Computed values

1. LaZnAl in P4/nmm, no. 129, Ga(Al), substitution level 1/8: r²SCAN substitutional energy -0.2 eV
2. Rb3PdF5 in P4/mbm, Cl substituting for F (next to 4 Rb), 1 in 20: r²SCAN substitutional energy 1.6 eV
3. Cu2ZnSiSe4 in Pmn21, Fe substituting for Zn, 1 in 4: DFT-LDA (remark: doubtful: it includes the strain energy of another functional's geometry) substitutional energy 1.8 eV
4. NbVNi in Amm2, no. 38, Zr(V) (site 1 of 3), substitution level 1/12: r2SCAN+SOC substitutional energy 1.6 eV
5. CdZnSeTe in I2_12_12_1, no. 24, Hg(Zn), substitution level 1/8: HSE substitutional energy 0.9 eV
6. CsYbS2 in P63/mmc, Se substituting for S, 1 in 16: HSE substitutional energy 0.1 eV
7. YGeS in I4/mmm, no. 139, Si(Ge), substitution level 1/10: r²SCAN substitutional energy 0.2 eV
8. Ca2Pd6Ga in C2/m, no. 12, Zn(Pd) (11-fold site), substitution level 1/24: r2SCAN+SOC (remark: doubtful: it includes the strain energy of another functional's geometry) substitutional energy -0.2 eV
9. Sr2Ag4Zn3In in C222, Cu substituting for Zn (8-fold site), 1 in 9: r2SCAN+SOC (remark: doubtful: it includes the strain energy of another functional's geometry) substitutional energy 0.5 eV
10. PdTe2 in P-3m1, Ca substituting for Pd, 1 in 9: r2SCAN+SOC (remark: doubtful: it includes the strain energy of another functional's geometry) substitutional energy -0.5 eV
11. Ta5Si3 in Fmmm, no. 69, Al(Si) (10-fold site), substitution level 1/12: r2SCAN+SOC (remark: doubtful: it includes the strain energy of another functional's geometry) substitutional energy 0.6 eV
12. CsKNa2Te2 in P4mm, no. 99, Br(Te) (site 2 of 2), substitution level 1/8: PET-OMat-S (machine-learned potential) substitutional energy -0.2 eV